Within DFT (PBEsol), ScTaGa (100) [P4/nmm, no. 129] (d_slab = 9.7 Å) is found to have a surface energy of 2.07 J/m². WRh₅ (010) [Amm2, no. 38] (d_slab = 6.8 Å) was studied in PET-MAD-S 1.6 (machine-learned potential), where its surface energy equals 2.89 J/m². Within HSE06 hybrid DFT, LiSnBr₃ (010) [P2₁/m, no. 11] (d_slab = 4.3 Å) is found to have a surface energy of 0.07 J/m². Within DFT (PBEsol), CoAlF₆ (101̄0) [R3̄, no. 148] (d_slab = 7.2 Å) is found to have a surface energy of 0.57 J/m². The (100) surface of MgPb2S3 [Immm] (7.9 Å film) was studied in HSE06 hybrid DFT, where its surface energy equals 0.42 J/m². Fe₅Pt₄Ni (110) [Pmmm, no. 47] (d_slab = 4.3 Å) was studied in r2SCAN meta-GGA (remark: doubtful: it includes the strain energy of another functional's geometry), where its surface energy equals 1.82 J/m². Within r2SCAN+SOC, Ca₃AgIn₂ (110) [P4/mmm, no. 123] (d_slab = 13.1 Å) (remark: doubtful: it includes the strain energy of another functional's geometry) is found to have a surface energy of 0.66 J/m². Within TM, the (100) surface of BaMgAu2Zn [I-4m2] (8.7 Å film) (remark: doubtful: it includes the strain energy of another functional's geometry) is found to have a surface energy of 0.91 J/m². Within DFT-LDA, the (101) surface of Ti4CuBi2 [I4/mcm] (10.9 Å film) (remark: doubtful: it includes the strain energy of another functional's geometry) is found to have a surface energy of 1.62 J/m². Within r2SCAN+D4+SOC, BaGa (100) [I4/mmm, no. 139] (d_slab = 3.7 Å) (remark: doubtful: it includes the strain energy of another functional's geometry) is found to have a surface energy of 0.73 J/m². TlO₄Br (001) [Pnma, no. 62] (d_slab = 3.8 Å) was studied in MS0 (remark: doubtful: it includes the strain energy of another functional's geometry), where its surface energy equals 0.12 J/m². ScInSe₂ (112̄0) [R3̄m, no. 166] (d_slab = 9.6 Å) was studied in r2SCAN meta-GGA, where its surface energy equals 0.60 J/m².